According to DFT (PBEsol), Ga3AlP3As (space group R3m) (-4.5% biaxial strain in the (11-20) plane) has a lattice parameter a of 3.789 Å, a cell parameter along the c axis of 36.40 Å, a ρ of 4.288 g/cc, a ⟨dNN⟩ of 2.303 Å, a smallest first-neighbour distance of arsenic of 2.353 Å and a maximum distance from As to its first-shell neighbors of 2.382 Å.

At the DFT (PBEsol) level, cubic strontium hafnium oxide (space group Pm-3m) shows a CBM effective mass of 0.46 m_e.